First-principles data

Crystal	Symmetry	Theory	Elastic constant C$_{44}$ [GPa]	Voigt-Reuss-Hill Poisson ratio ν$_{VRH}$
Sr2NiGe	R3m	SevenNet-0 (machine-learned potential)	2.42	0.295